Computed values

Task: estimate the DFT-r2SCAN result for YPdAs₂ in P4/nmm.
Answer: absorption of a small sphere in water (400 to 700 nm) 22 μm²/μm³ and absorption of a small sphere in water (700 to 1350 nm) 5.1 μm²/μm³

Q: What does DFT-r2SCAN give for TaFe₂Ru in F4̄3m?
A: The absorption of a small sphere in water (400 to 700 nm) is 11 μm²/μm³ and the absorption of a small sphere in water (700 to 1350 nm) is 3.6 μm²/μm³.